DFT results

At the r²SCAN level, Ga₂Pt₂Sr (space group P4/nmm) shows a formation energy per atom of -0.94 eV per atom.